Re4FeOs3 (space group P-6m2) by Meep, on r²SCAN -> dense-line contrast of the mask 90.8 %, mask-induced best-focus difference between two pitches 11.2 nm
TlTiO(AsO4) (space group Pna21) by r²SCAN+U -> net spin moment 0.00 μB/atom
rhombohedral CoNi4Zn2Si8 (space group #166) by r2SCAN meta-GGA -> net spin moment 0.00 μB/atom
(20-1)-oriented monoclinic Ta4CN surface (space group #12) by r2SCAN meta-GGA -> γ_surf 2.33 J/m2
(120)-oriented orthorhombic Tl2PtSe2 surface (space group #55) by r²SCAN+rVV10 -> γ_surf 0.51 J/m2
orthorhombic Be2GeS4 (space group #31) by r2SCAN meta-GGA -> net spin moment 0.00 μB/atom
tetragonal K2HgSiO4 (space group #82) by HSE06 hybrid DFT -> density of states effective mass for electrons mde with the HSE06 hybrid functional 0.54 m0, electron Fermi-surface complexity factor calculated with the HSE06 hybrid functional 1, HSE06 electron effective mass along the lightest direction 0.54 m0, HSE06 conduction-band effective mass in the heavy-mass direction 0.57 m0, assured HSE06 conduction-band complexity factor 1, assured HSE06 electron DOS effective mass 0.54 m0
ZnSb2O4 (space group P42/mbc), element: O by HSE06, with a core hole and no reference -> mean O 1s core-level binding energy from HSE06 core-hole calculations 527.69 eV
triclinic Gd5Sc3O12 (space group #1) by HSE06, on the structure from r²SCAN, of the electrons alone, at long wavelengths -> birefringence magnitude 0.026, n 1.956
cubic HfPtSi (space group #216), temperature: 300 by Boltzmann equation in the hybrid HSE06 -> average κL at 300 K (HSE06, BTE) 28.05 W m-1 K-1, min. principal κL (300 K, BTE, HSE06) 28.05 W m-1 K-1, anisotropy factor κ_lat(max)/κ_lat(min) at T = 300 K from the BTE with the HSE06 hybrid functional 1.00, mean relative phonon linewidth at 300 K (BTE, HSE06) 0.23 %, relative weight of the Wigner coherence term in κ_lat at 300 K (BTE with the HSE06 hybrid functional) 0.33 %
CuBS2 (space group Cc) by r2SCAN meta-GGA -> rigidity modulus 26 GPa, E-modulus 71 GPa
NdBiHf2O7 (space group Cc) by r2SCAN meta-GGA -> cell volume per atom 14.3 Å³/atom
orthorhombic KCuAlO3 (space group #51) by r²SCAN+U -> cell volume per atom 14.1 Å³/atom
tetragonal Cs2SrGeO4 (space group #82) by DD-r²SCANH with spin-orbit coupling -> calculated bandgap 6.57 eV
trigonal Be4GeTe5 (space group #156), temperature: 300 by r²SCAN+rVV10 -> largest principal value of the r2SCAN BTE lattice thermal conductivity tensor at 300 K 17.73 W m-1 K-1, isotopically pure average lattice thermal conductivity at 300 K (r2SCAN, BTE) 15.43 W m-1 K-1, four-phonon contribution to the total scattering rate of heat-carrying phonons at 300 K (BTE, r2SCAN) 11.7 %, mean free path above which phonons carry half of the heat at 300 K (Boltzmann transport, r²SCAN) 52.7 nm, lattice thermal conductivity κa at 300 K from r2SCAN BTE calculations 17.73 W m-1 K-1, κph(300 K) parallel to b from the Peierls–Boltzmann equation at the r²SCAN level 17.73 W m-1 K-1
(010)-oriented orthorhombic CsSrI3 surface (space group #63) by r2SCAN meta-GGA -> γ_surf 0.20 J/m2
CsRbGa2TaO5(AsO4) (space group Pm) by r2SCAN meta-GGA -> net spin moment 0.00 μB/atom
stannite Cu2CdGeSe4 (space group I-42m) by HSE06 hybrid DFT -> net spin moment 0.00 μB/atom
tetragonal Mg4NbRh5 (space group #83) by r2SCAN meta-GGA -> intermediate principal plasma energy normalized to the largest 0.95, solar absorptance αs (flat surface) 41 %, visible light transmittance of a film 10 nm thick 22 %, plasmonic figure of merit −ε′/ε″ at 633 nm 0.00, optical reflectance for 633 nm light 53 %, polarization-dependent reflectance difference (633 nm) 6 points
hexagonal Mn2SbTe (space group #187) by r2SCAN meta-GGA (remark: the magnetic order is undecided) -> net spin moment 0.00 μB/atom
CdZnP4 (space group Pc) by HSEsol (remark: without LO-TO splitting) -> ω_max(Γ) 490 1/cm
tetragonal BeGeP2 (space group #122), temperature: 300 by DFT (PBEsol) -> largest eigenvalue of the κl tensor at 300 K (Peierls–Boltzmann equation, DFT-PBEsol) 58.10 W m-1 K-1, orientation-averaged κph at 300 K with all elements monoisotopic, from PBEsol Boltzmann transport 67.79 W m-1 K-1, τ_4ph⁻¹/τ_tot⁻¹ of heat-carrying modes (300 K, BTE, PBEsol) 6.2 %, mean free path at which the normalised cumulative κph reaches 0.5 at 300 K in PBEsol BTE calculations 470.1 nm, κ_lat (a axis, 300 K, PBEsol BTE) 56.97 W m-1 K-1, BTE-calculated LTC parallel to the b axis at 300 K using the PBEsol functional 56.97 W m-1 K-1
orthorhombic CaNiPd2O6 (space group #65), temperature: 300 by Boltzmann equation in PET-MAD, on a structure that the potential relaxed and DFT didn't -> orientationally averaged κph at T = 300 K from the BTE with MLIP force constants 29.71 W m-1 K-1, maximum directional lattice thermal conductivity κ_lat at T = 300 K (BTE with MLIP force constants) 35.37 W m-1 K-1, min. principal κL (300 K, BTE, MLIP) 24.46 W m-1 K-1, max/min LTC anisotropy at 300 K (MLIP-BTE) 1.45, mean phonon thermal conductivity κph at 300 K for isotopically pure material (Boltzmann transport, machine-learned force field) 30.55 W m-1 K-1, average phonon broadening relative to mode frequency at 300 K from the BTE with a machine-learning force field 0.91 %
cubic Pb3GeTe4 (space group #217) by r²SCAN+rVV10 -> frequency of the lowest-lying optical mode 24 1/cm, max. Gamma-point phonon frequency (incl. LO/TO splitting) 150 1/cm